Simulation summary

| Compound | Method | Remark | Result |
|---|---|---|---|
| film of rhombohedral RhF₃(01-12) on rhombohedral Al₂O₃(01-12) | r2SCAN+rVV10 | - | work of separation 1.77 J m⁻²; shortest nearest-neighbour distance across the interface 1.72 Å; interface dipole potential 2.19 eV |
| film of tetragonal PrOBr(001) on tetragonal NdSF(001) | r2SCAN+rVV10 | - | work of separation 0.62 J m⁻²; shortest nearest-neighbour distance across the interface 3.19 Å; interface dipole potential -0.42 eV |
| In(101) in contact with TiSi(210) (FeB type) | r2SCAN+rVV10 | - | work of separation 1.50 J m⁻²; work of adhesion (lesser of the work of separation and twice the metal surface energy) 1.03 J m⁻²; contact angle 0 degrees; interfacial spacing d 2.09 Å |
| Hf(0001) in contact with Ti₂N(101) (anti-rutile type) | r2SCAN+rVV10 | - | work of separation 3.95 J m⁻²; work of adhesion (lesser of the work of separation and twice the metal surface energy) 3.95 J m⁻²; interfacial spacing d 1.65 Å |
| film of trigonal Ni₂In₃(10-10) on orthorhombic Ni₃B(010) | r2SCAN+rVV10 | - | work of separation 4.28 J m⁻²; shortest nearest-neighbour distance across the interface 2.31 Å; V_CPD -0.05 eV |
| film of orthorhombic Bi₂Al₄O₉(100) on hexagonal WSe₂(0001) | r2SCAN+rVV10 | - | work of separation 0.15 J m⁻²; shortest nearest-neighbour distance across the interface 3.50 Å; interface dipole potential 0.09 eV |
| film of hexagonal MgTe(10-10) on cubic CsHgF₃(100) | r2SCAN+rVV10 | - | work of separation 1.78 J m⁻²; shortest nearest-neighbour distance across the interface 1.87 Å; interface dipole potential 0.89 eV |
| P63/mmc LiNbO2(0001) on Pbcn MgNb2O6(100) | r2SCAN+rVV10 | - | work of separation 2.68 J m⁻²; shortest nearest-neighbour distance across the interface 1.97 Å; interface dipole potential -0.75 eV |
| Sn(100) in contact with ThO₂(111) (fluorite type) | r2SCAN+rVV10 | this method failed a lab check: a work of adhesion's change between two substrates | work of separation 0.54 J m⁻²; work of adhesion (lesser of the work of separation and twice the metal surface energy) 0.54 J m⁻²; contact angle 95 degrees |
| TiAl(101) in contact with ZrO₂(110) (polar orthorhombic hafnia structure) | r2SCAN+rVV10 | this method failed a lab check: a work of adhesion's change between two substrates | work of separation 1.96 J m⁻²; work of adhesion (lesser of the work of separation and twice the metal surface energy) 1.96 J m⁻²; contact angle 92 degrees |
| film of monoclinic BiO₂(100) on monoclinic InGa₃N₄(010) [wurtzite (11-20)] | r2SCAN+rVV10 | - | work of separation 1.13 J m⁻²; shortest nearest-neighbour distance across the interface 1.99 Å; interface dipole potential -1.20 eV |
| P63/m Nb3Se4(10-10) on P-6m2 TaN(10-10) | r2SCAN+rVV10 | - | work of separation 1.48 J m⁻²; shortest nearest-neighbour distance across the interface 2.04 Å; V_CPD -1.85 eV |